Calculated properties

DFT (r2SCAN) predicts that R3m InGaZnO4 with 11.1% of the Ga atoms replaced by As (1.4×10²¹ cm⁻³) (ordered uncharged dopants of point symmetry m, crystal with separate gallium and zinc layers, r2SCAN-optimized lattice of the undoped material, spin-orbit effects ignored) (remark: not checked against measurements; another form is close in energy, and other methods may prefer it) has a centroid of the As p resonance in the conduction band relative to E_VBM of 4.43 eV, a bottom of the As p level in the conduction band (above the valence band edge) of 4.28 eV, an upper bound of the As p resonance in the conduction band above the VBM of 4.73 eV, an As p-level occupancy in the conduction band of 0.0 % and a share on As of the As p level in the conduction band of 33 %.